First-principles data

α-cristobalite SiO2(101) surface with 4.9 Si-H groups per nm², RuO4 adsorbed, 1.63 nm² supercell / transition-state theory on optB88-vdW//r²SCAN+rVV10 (remark: not checked against measurements; a lower, reacted state exists) / Arrhenius activation energy Ea,des for desorption of the intact molecule, T = 250 °C: 0.25 eV / log10 of the first-order rate constant for molecular desorption in s⁻¹ at 150 °C: 11.9 / log10 of the first-order rate constant for molecular desorption in s⁻¹ at 250 °C: 12.5 / log10 of the first-order rate constant for molecular desorption in s⁻¹ at 350 °C: 12.9 / log10 of the first-order rate constant for molecular desorption in s⁻¹ at 450 °C: 13.2
amorphous HfO2 with a surface F density of 6.7 nm⁻², MoO2Cl2 adsorbed on a full inhibitor layer of (dimethylamino)trimethylsilane (bound by SiMe3(NMe2) + F* → C2H6N* + SiC3H9F; 2.5 per nm²), 1.19 nm² supercell / transition-state theory on optB88-vdW//r²SCAN+rVV10 (remark: not checked against measurements; one patch of a glass that a learned potential made; the slab has a lower form; with estimated vibrations) / Arrhenius activation energy Ea,des for desorption of the intact molecule, T = 400 °C: 1.13 eV / log10 of the first-order rate constant for molecular desorption in s⁻¹ at 250 °C: 7.1 / log10 of the first-order rate constant for molecular desorption in s⁻¹ at 400 °C: 9.5 / log10 of the first-order rate constant for molecular desorption in s⁻¹ at 550 °C: 11.1